r2SCANh run on BiCu23GaAs6PS32 (space group Cm) finished: calculated VBM–CBM gap = 0.54 eV
r2SCANh run on Bi4Ge6O17Se (space group P1) finished: calculated VBM–CBM gap = 4.04 eV
r2SCAN run on Sr2CoTaO6 (space group Fm-3m) finished: calculated VBM–CBM gap = 1.70 eV
r2SCAN run on ScTi3Ni12 (space group P-6m2) finished: calculated VBM–CBM gap = 0.00 eV
HSE06 run on La3InTe2 (space group Cmcm) finished: calculated VBM–CBM gap = 0.00 eV
r2SCAN run on Ag2Hg2SiSe3S2 (space group C2) finished: calculated VBM–CBM gap = 0.70 eV
HSE06 run on Mg3Sc4N6 (space group R-3m) finished: calculated VBM–CBM gap = 2.01 eV
r2SCAN run on NiPt (space group Pmma) finished: calculated VBM–CBM gap = 0.00 eV; vs experiment: Pt0.5Ni0.5 (alloy, disordered fcc, Fm-3m): band gap = 0 eV (a metal, no gap)
HSE06 run on Y4Bi2ScInS12 (space group C2/c) finished: calculated VBM–CBM gap = 2.02 eV
HSE06+D3 run on PbInI3 (space group R-3) finished: calculated VBM–CBM gap = 2.56 eV
HSE06 run on Ba2CaH6 (space group Fm-3m) finished: calculated VBM–CBM gap = 3.21 eV
HSE06 run on realgar (arsenic(II) sulfide) (space group P2_1/c) finished: calculated VBM–CBM gap = 2.54 eV; vs experiment: band gap = 2.4 eV (α-realgar)
HSE06 run on SrMgSbCl (space group P4/nmm) finished: calculated VBM–CBM gap = 1.82 eV
DD-r2SCANH with spin-orbit coupling run on Li4Ba3Si2N6 (space group C2/m) finished: calculated VBM–CBM gap = 3.19 eV
HSE06 run on Cu2CdSnSe3S (space group Cm) finished: calculated VBM–CBM gap = 0.76 eV
r2SCANh run on Mg15PtHf16N32 (space group P-4m2) finished: calculated VBM–CBM gap = 0.62 eV
r2SCAN run on Ti9O2N4 (space group P-3c1) finished: calculated VBM–CBM gap = 0.00 eV
HSE06 run on Sr4PbO6 (space group R-3c) finished: calculated VBM–CBM gap = 3.45 eV
HSE06 run on CaY2AlO5Cl (space group P4/nmm) finished: calculated VBM–CBM gap = 5.20 eV
HSE06 run on La5Nb2O12 (space group C2/m) finished: calculated VBM–CBM gap = 1.85 eV
HSE06 run on Li16V3S11 (space group R-3m) finished: calculated VBM–CBM gap = 2.90 eV
HSE06 run on BaSn2P2 (space group R-3m) finished: calculated VBM–CBM gap = 0.17 eV
r2SCAN run on Dy12Ge2Si10O41 (space group C2/m) (remark: 4f levels left out) finished: calculated VBM–CBM gap = 4.39 eV
HSE06 run on AgBe2AlO4 (space group R-3m) finished: calculated VBM–CBM gap = 3.48 eV